Computed values

formula; case; functional; remark; result
HfO₂ (amorphous, 6.7 surface OH per nm²); B atom (bonded to 3 H, and to O of the surface) of intact adsorbed BH3, coverage 0.84 per nm²; r2SCAN+rVV10; one small patch, and a learned potential made the glass; "shortest B-H bond distance 1.21 angstrom; distance from B to its farthest bonded H neighbor 1.25 angstrom; length of the B-O bond to the substrate 1.51 angstrom; height along the surface normal, measured from the adsorbate-free slab's topmost heavy atom -2.1 angstrom"
clean (100) surface of MgO; "B atom (in B2H6; bonded to 4 H) of reacted B2H6 (rearranged), coverage 0.71 per nm²"; r2SCAN+rVV10; other products may be lower; "shortest B-H bond distance 1.20 angstrom; distance from B to its farthest bonded H neighbor 1.28 angstrom; height along the surface normal, measured from the adsorbate-free slab's topmost heavy atom 2.7 angstrom"